Simulation summary

Task: estimate the DFT-r2SCAN result for CuPd2Mn in #139.
Answer: log moment slope with log volume 0.31 and hydrostatic bulk modulus 154 GPa

Q: What does DFT-r2SCAN give for Cu3RuSr2Ge4 in #115?
A: The log moment slope with log volume is 4.27 and the hydrostatic bulk modulus is 84.2 GPa.

Task: estimate the DFT-r2SCAN result for MnTiGe in #189.
Answer: log moment slope with log volume 1.17 and hydrostatic bulk modulus 113 GPa

Task: estimate the DFT-r2SCAN result for Ce2LiHO3 in #71.
Answer: log moment slope with log volume 0.16 and hydrostatic bulk modulus 129 GPa